{"compound": "orthorhombic Ag2GeSTe2", "space_group": "Cmc21, No. 36", "system": "(100) face, d_slab = 19.5 Å", "method": "HSEsol", "electron affinity [eV]": 4.45}
{"compound": "orthorhombic LiCaAs", "space_group": "Pnma, No. 62", "system": "(001) face, d_slab = 15.7 Å", "method": "r2SCAN", "electron affinity [eV]": 1.57}
{"compound": "monoclinic In2ZrF6", "space_group": "C2/m, No. 12", "system": "(010) face, d_slab = 11.6 Å", "method": "PBEsol", "electron affinity [eV]": 3.52}
{"compound": "trigonal Mg2MnI6", "space_group": "P-31m, No. 162", "system": "two-dimensional crystal, 2-layer slab", "method": "SCAN+rVV10", "electron affinity [eV]": 3.47}
{"compound": "monoclinic SrMg3SnN4", "space_group": "Cm, No. 8", "system": "(010) face, d_slab = 6.9 Å", "method": "r2SCAN", "electron affinity [eV]": 3.57}
{"compound": "TeSe", "space_group": "P212121", "system": "(010) surface, 6.6 Å film", "method": "PBEsol+D3(BJ)", "electron affinity [eV]": 3.96}
{"compound": "orthorhombic MgCdS2", "space_group": "Pmc21, No. 26", "system": "(010) face, d_slab = 21.1 Å", "method": "HSE06", "electron affinity [eV]": 3.76}
{"compound": "rhombohedral In3Al2P3Sb2", "space_group": "R3m, No. 160", "system": "(11-20) face, d_slab = 8.4 Å", "method": "PBEsol", "electron affinity [eV]": 4.08}
{"compound": "orthorhombic In3PAs2", "space_group": "Imm2, No. 44", "system": "(100) face, d_slab = 4.3 Å", "method": "HSE06", "electron affinity [eV]": 3.28}
{"compound": "monoclinic Zn5SeTe4", "space_group": "Cm, No. 8", "system": "(010) face, d_slab = 4.2 Å", "method": "r2SCAN", "electron affinity [eV]": 2.82}
{"compound": "rhombohedral tin diselenide", "space_group": "R-3m, No. 166", "system": "two-dimensional crystal, 1L", "method": "PBEsol+D3(BJ)", "electron affinity [eV]": 5.06, "experiment": "SnSe2 (P-3m1): electron affinity = 5.18 eV (n-type)"}
{"compound": "W2S3Te", "space_group": "C2/m", "system": "sheet, 1 layer", "method": "LDA", "remark": "doubtful", "electron affinity [eV]": 4.41}
{"compound": "orthorhombic Pb2CdSeTe2", "space_group": "Imm2, No. 44", "system": "(010) face, d_slab = 9.3 Å", "method": "MS-PBEl", "electron affinity [eV]": 3.90}
{"compound": "cadmium iodide", "system": "substitutional S impurity at the I site in a sheet, site fraction 1/24", "method": "PBEsol", "electron affinity [eV]": 6.15}
{"compound": "Bi5SbS3Te6", "system": "neutral S vacancy (site 2 of 3) in a sheet, 30-atom cell", "method": "PBEsol", "remark": "doubtful", "electron affinity [eV]": 4.36}
{"compound": "GeAsSe", "system": "substitutional P impurity at the As site in a sheet, site fraction 1/12", "method": "HSE06", "electron affinity [eV]": 3.83}
{"compound": "iron vanadate-IV", "system": "(001) face, d_slab = 4.8 Å", "method": "HISS", "remark": "not the ground state", "electron affinity [eV]": 5.58}
{"compound": "Al2B2N3As", "space_group": "Cm", "system": "(010) surface, 4.0 Å film", "method": "HSE12s+SOC", "remark": "doubtful: this k-mesh is coarse for a metal", "electron affinity [eV]": 3.25}
{"compound": "orthorhombic silver antimony sulfide", "space_group": "Pnma, No. 62", "system": "(100) face, d_slab = 12.3 Å", "method": "PBEsol+D3(BJ)", "electron affinity [eV]": 4.98}
{"compound": "orthorhombic Pb4SnSe5", "space_group": "Immm, No. 71", "system": "(100) face, d_slab = 8.6 Å", "method": "HSE06", "electron affinity [eV]": 3.33}
{"compound": "tetragonal CsAuC2", "space_group": "P4/mmm, No. 123", "system": "(110) face, d_slab = 16.7 Å", "method": "r2SCAN", "electron affinity [eV]": 2.66}
{"compound": "rhombohedral Cd4ZnSSe4", "space_group": "R3m, No. 160", "system": "(11-20) face, d_slab = 4.2 Å", "method": "LDA", "electron affinity [eV]": 3.95}
{"compound": "orthorhombic Ba3SnCl2", "space_group": "Immm, No. 71", "system": "(001) face, d_slab = 13.7 Å", "method": "r2SCAN", "electron affinity [eV]": 1.25}
{"compound": "triclinic Rb2AgPS4", "space_group": "P-1, No. 2", "system": "(001) face, d_slab = 10.1 Å", "method": "r2SCAN", "electron affinity [eV]": 1.45}
{"compound": "rutile lead dioxide", "system": "(001) face, d_slab = 6.8 Å", "method": "HSE06", "electron affinity [eV]": 6.75}
{"compound": "Tl3SeF", "space_group": "P21/m", "system": "(010) surface, 8.4 Å film", "method": "HSE06", "electron affinity [eV]": 2.40}
{"compound": "Rb5H3Cl2", "space_group": "C2/m", "system": "(100) surface, 18.7 Å film", "method": "HSE03", "electron affinity [eV]": 0.70}
{"compound": "trigonal GeBiTe3", "space_group": "P-31m, No. 162", "system": "two-dimensional crystal, 4-layer slab", "method": "HSE06+D3(BJ)", "electron affinity [eV]": 4.26}
{"compound": "tetragonal SrScSn", "space_group": "P4/nmm, No. 129", "system": "(100) face, d_slab = 9.5 Å", "method": "r2SCAN+SOC", "electron affinity [eV]": 2.94}
{"compound": "trigonal SrAg2S2", "space_group": "P-3m1, No. 164", "system": "(0001) face, d_slab = 6.9 Å", "method": "LAK", "electron affinity [eV]": 3.01}
{"compound": "TiSn2Pt2Se10", "space_group": "C2/m", "system": "sheet, 1 layer", "method": "rVV10", "electron affinity [eV]": 5.58}
{"compound": "tetragonal In3Al2Sb5", "space_group": "I-4m2, No. 119", "system": "(100) face, d_slab = 6.8 Å", "method": "HSE12s", "electron affinity [eV]": 4.54}